Simulation summary

bilayer of PtSSe (Se-Pt-S from the bottom) on PtSSe (S-Pt-Se from the bottom) midway between AbC AbC and AbC BcA stacking, sites labeled bottom to top, uppercase for anions and lowercase for cations by r²SCAN+rVV10 (remark: not checked against measurements) => ΔE relative to AbC AbC stacking 16.57 meV per unit cell, interlayer spacing d (between the facing atomic planes) 3.279 Å
a bilayer of BiTeCl (Te-Bi-Cl from the bottom) midway between AbC AbC and AbC BcA stacking, sites lettered from the bottom, anions in capitals by r²SCAN+rVV10 (remark: not checked against measurements) => ΔE relative to AbC AbC stacking 20.77 meV per unit cell, interlayer spacing d (between the facing atomic planes) 3.225 Å, dipole potential step (upper vacuum relative to lower vacuum) -1921.7 mV